DFT results

Compound & Space group & Method & Remark & net magnetization [μB per atom] \\
\hline
Ta7V12WS38 & P3 & DFT-r2SCAN & the magnetic order is undecided & 0.00 \\
GeSi₁₆Se₁₅S₁₆ & P1, triclinic & vdW-DF3-opt2 & - & 0.00 \\